Computed values

P21/c La2SiO5(010) on Fm-3m Pd(111) by r2SCAN+rVV10 (remark: an idealized interface; this method failed its lab check) → inverse interface capacitance with relaxed ions 0.5 m²/F, added equivalent oxide thickness with relaxed ions 0.2 Å
zircon-type HfSiO4(101)/phosphorene stack by r2SCAN+rVV10 (remark: an idealized interface; this method failed its lab check) → inverse interface capacitance with relaxed ions 0.8 m²/F, added equivalent oxide thickness with relaxed ions 0.3 Å
orthorhombic Si2CN4(100)/3C-Ag(111) stack by r2SCAN+rVV10 (remark: an idealized interface; this method failed its lab check) → inverse interface capacitance with relaxed ions -2.0 m²/F, added equivalent oxide thickness with relaxed ions -0.7 Å
Fm-3m CaF2(110) on monolayer MoS2 by r2SCAN+rVV10 (remark: an idealized interface; this method failed its lab check) → inverse interface capacitance with relaxed ions 8.0 m²/F, added equivalent oxide thickness with relaxed ions 2.8 Å
monoclinic La2SiO5(100)/tetragonal WSi2(001) stack by r2SCAN+rVV10 (remark: an idealized interface; this method failed its lab check) → inverse interface capacitance with relaxed ions 0.3 m²/F, added equivalent oxide thickness with relaxed ions 0.1 Å
Fm-3m HfO2(111) on monolayer HfS2 by r2SCAN+rVV10 (remark: it rests on a soft mode; an idealized interface; this method failed its lab check) → inverse interface capacitance with relaxed ions 5.1 m²/F, added equivalent oxide thickness with relaxed ions 1.8 Å
cubic MgAl2O4(110)/rutile-type IrO2(100) stack by r2SCAN+rVV10 (remark: an idealized interface; this method failed its lab check) → inverse interface capacitance with relaxed ions -0.2 m²/F, added equivalent oxide thickness with relaxed ions -0.1 Å
monoclinic HfZrO4(001)/fcc Ni(100) stack by r2SCAN+rVV10 (remark: an idealized interface; this method failed its lab check) → inverse interface capacitance with relaxed ions 1.1 m²/F, added equivalent oxide thickness with relaxed ions 0.4 Å
Pnma YAlO3(100) on Pm-3m RuAl(110) by r2SCAN+rVV10 (remark: an idealized interface; this method failed its lab check) → inverse interface capacitance with relaxed ions -0.5 m²/F, added equivalent oxide thickness with relaxed ions -0.2 Å
P42/nmc HfO2(001), distorted by relaxation, on I4/mmm WSi2(001) by r2SCAN+rVV10 (remark: an idealized interface; this method failed its lab check) → inverse interface capacitance with relaxed ions 0.7 m²/F, added equivalent oxide thickness with relaxed ions 0.2 Å
cubic La2Hf2O7(110)/cubic Ir(110) stack by r2SCAN+rVV10 (remark: an idealized interface; this method failed its lab check) → inverse interface capacitance with relaxed ions 2.5 m²/F, added equivalent oxide thickness with relaxed ions 0.9 Å
orthorhombic LaScO3(001)/face-centered cubic Au(110) stack by r2SCAN+rVV10 (remark: an idealized interface; this method failed its lab check) → inverse interface capacitance with relaxed ions 0.9 m²/F, added equivalent oxide thickness with relaxed ions 0.3 Å
hexagonal BN(0001)/body-centered cubic W(111) stack by r2SCAN+rVV10 (remark: an idealized interface; this method failed its lab check) → inverse interface capacitance with relaxed ions -7.2 m²/F, added equivalent oxide thickness with relaxed ions -2.5 Å
cubic BaF2(111)/hexagonal Co(0001) stack by r2SCAN+rVV10 (remark: an idealized interface; this method failed its lab check) → inverse interface capacitance with relaxed ions -0.4 m²/F, added equivalent oxide thickness with relaxed ions -0.1 Å
I41/amd HfSiO4(101) on Fm-3m NiSi2(110) by r2SCAN+rVV10 (remark: an idealized interface; this method failed its lab check) → inverse interface capacitance with relaxed ions 0.6 m²/F, added equivalent oxide thickness with relaxed ions 0.2 Å
orthorhombic perovskite YScO3(001)/hexagonal Co(10-11) stack, which rearranged by r2SCAN+rVV10 (remark: an idealized interface; this method failed its lab check) → inverse interface capacitance with relaxed ions -1.5 m²/F, added equivalent oxide thickness with relaxed ions -0.5 Å
hexagonal AlN(11-20)/hexagonal Ti(10-10) stack, which rearranged by r2SCAN+rVV10 (remark: an idealized interface; this method failed its lab check) → inverse interface capacitance with relaxed ions -0.6 m²/F, added equivalent oxide thickness with relaxed ions -0.2 Å
rhombohedral YOF(0001)/graphene stack by r2SCAN+rVV10 (remark: an idealized interface; this method failed its lab check) → inverse interface capacitance with relaxed ions 10.4 m²/F, added equivalent oxide thickness with relaxed ions 3.6 Å
Pnma CaZrO3(010) on P4/mmm TiAl(110) by r2SCAN+rVV10 (remark: it rests on a soft mode; an idealized interface; this method failed its lab check) → inverse interface capacitance with relaxed ions 0.8 m²/F, added equivalent oxide thickness with relaxed ions 0.3 Å
orthorhombic SrZrO3(010)/face-centered cubic Au(100) stack by r2SCAN+rVV10 (remark: it rests on a soft mode; an idealized interface; this method failed its lab check) → inverse interface capacitance with relaxed ions 0.0 m²/F, added equivalent oxide thickness with relaxed ions 0.0 Å
tetragonal LaOBr(001)/cubic RuAl(100) stack by r2SCAN+rVV10 (remark: an idealized interface; this method failed its lab check) → inverse interface capacitance with relaxed ions -1.2 m²/F, added equivalent oxide thickness with relaxed ions -0.4 Å
HfO2(010) [Pbca]/body-centered cubic W(100) stack by r2SCAN+rVV10 (remark: an idealized interface; this method failed its lab check) → inverse interface capacitance with relaxed ions -1.1 m²/F, added equivalent oxide thickness with relaxed ions -0.4 Å
cubic BaF2(110)/hexagonal Ru(10-10) stack by r2SCAN+rVV10 (remark: an idealized interface; this method failed its lab check) → inverse interface capacitance with relaxed ions -0.9 m²/F, added equivalent oxide thickness with relaxed ions -0.3 Å
Pca21 HfO2(110) on Fm-3m Pd(111) by r2SCAN+rVV10 (remark: an idealized interface; this method failed its lab check) → inverse interface capacitance with relaxed ions 0.6 m²/F, added equivalent oxide thickness with relaxed ions 0.2 Å
Fm-3m HfO2(110), distorted by relaxation, on Fm-3m TiC(100) by r2SCAN+rVV10 (remark: it rests on a soft mode; an idealized interface; this method failed its lab check) → inverse interface capacitance with relaxed ions 2.8 m²/F, added equivalent oxide thickness with relaxed ions 1.0 Å
Pmc21 AlGaN2(010) on Fm-3m TiN(100) by r2SCAN+rVV10 (remark: an idealized interface; this method failed its lab check) → inverse interface capacitance with relaxed ions -1.7 m²/F, added equivalent oxide thickness with relaxed ions -0.6 Å
P21 HfZrO4(10-2) on P-6m2 WN(0001) by r2SCAN+rVV10 (remark: an idealized interface; this method failed its lab check) → inverse interface capacitance with relaxed ions -0.1 m²/F, added equivalent oxide thickness with relaxed ions 0.0 Å
HfO2(010) [Pbca]/tetragonal MoO2(100) stack, which rearranged by r2SCAN+rVV10 (remark: an idealized interface; this method failed its lab check) → inverse interface capacitance with relaxed ions 1.0 m²/F, added equivalent oxide thickness with relaxed ions 0.3 Å
orthorhombic perovskite YScO3(001)/face-centered cubic Au(110) stack by r2SCAN+rVV10 (remark: an idealized interface; this method failed its lab check) → inverse interface capacitance with relaxed ions 0.2 m²/F, added equivalent oxide thickness with relaxed ions 0.1 Å
tetragonal Zr3GeO8(101)/hexagonal Ti(0001) stack by r2SCAN+rVV10 (remark: an idealized interface; this method failed its lab check) → inverse interface capacitance with relaxed ions -0.1 m²/F, added equivalent oxide thickness with relaxed ions -0.1 Å
cubic SrF2(110)/body-centered cubic Ta(110) stack by r2SCAN+rVV10 (remark: an idealized interface; this method failed its lab check) → inverse interface capacitance with relaxed ions -2.0 m²/F, added equivalent oxide thickness with relaxed ions -0.7 Å
Fd-3m La2Hf2O7(110) on Im-3m Mo(110) by r2SCAN+rVV10 (remark: an idealized interface; this method failed its lab check) → inverse interface capacitance with relaxed ions 1.0 m²/F, added equivalent oxide thickness with relaxed ions 0.3 Å